Calculated properties

ordered Mg0.25Hg0.75S0.25Te0.75 (space group Amm2) by SCAN -> formation energy from the elements -0.3 eV atom⁻¹
NiAgAl4 (space group P3m1) by PET-OMat-S (machine-learned potential) -> formation energy from the elements -0.2 eV atom⁻¹
Cs6BiSbTe6 (space group R3m) by GGA-PBEsol -> formation energy from the elements -0.8 eV atom⁻¹
ScWO4 (space group Cmmm) by r²SCAN -> formation energy from the elements -2.8 eV atom⁻¹
C2H3AuClN (space group P2_1/m) by vdW-DF-cx (remark: doubtful: it includes the strain energy of another functional's geometry) -> formation energy from the elements 0.0 eV atom⁻¹
Ca2LiPt4Ge3 (space group P-4m2) by GGA-PBEsol -> formation energy from the elements -0.8 eV atom⁻¹
HfCu4Cd (space group F-43m) by HSE -> formation energy from the elements -0.1 eV atom⁻¹
W2RuCo2Si4 (space group P3m1) by HSE -> formation energy from the elements -0.1 eV atom⁻¹
CaAu2 (space group P6/mmm) by HSE (remark: doubtful: it includes the strain energy of another functional's geometry) -> formation energy from the elements -0.7 eV atom⁻¹
MoSTe (space group Imma) by MACE-MPA-0 (machine-learned potential) -> formation energy from the elements 0.0 eV atom⁻¹
PdSnS4 (space group P2/m) by DFT-LDA (remark: doubtful: it relaxed to a cell whose proportions differ from the given one's by over 8%) -> formation energy from the elements -0.5 eV atom⁻¹
PbSn5Te6 (space group C2/m) by PET-OMAD-S (machine-learned potential) -> formation energy from the elements -0.3 eV atom⁻¹